DFT results

the zirconium niobium oxide ZrNbO₄ [P4̄m2, no. 115] was studied in DFT (r2SCAN) (remark: doubtful), where its average DOS within approximately ±0.4 eV of the Fermi level equals 0.502 states/eV per atom. Within DFT (PBE), a Bi_{Ga}× center (site 2 of 2) in Ga₂AlBi₃ intermetallic [P3m1, no. 156] (24-atom supercell) is found to have an average DOS within approximately ±0.4 eV of the Fermi level of 0.182 states/eV per atom.